DFT results

[DD-PBE0 on HSE06 geometries] monoclinic zirconium dioxide in P2_1/c, F at the O position, charge 0, spin 1/2, on the O site with 3 Zr at a mean 2.09 Å, about C1 symmetry, nucleus: Zr with 7 O at 2.06 to 2.25 Å, 3.41 Å from the atom with the most spin (remark: hardly checked against measurements for such a metal; much of the isotropic part may be the PAW potential's error; the isotropic part is numerically unsure by about 3 MHz; the orbital term is left out, and may be large; the isotropic part lacks core polarization): isotropic hyperfine parameter a for zirconium-91 = -5.83 MHz
[HSE06] ordered Hf0.5Zr0.5O2 in Pc, Fe at the Hf position, polar orthorhombic phase, Hf and Zr in alternate (001) planes, charge +2, spin 2, about C1 symmetry, nucleus: Zr with 7 O at 2.01 to 2.35 Å, 3.28 Å from the atom with the most spin (remark: hardly checked against measurements for such a metal; a lower, rearranged state exists; the ground state is unsure; the isotropic part is numerically unsure by about 3 MHz; the isotropic part lacks core polarization): isotropic hyperfine parameter a for zirconium-91 = -3.69 MHz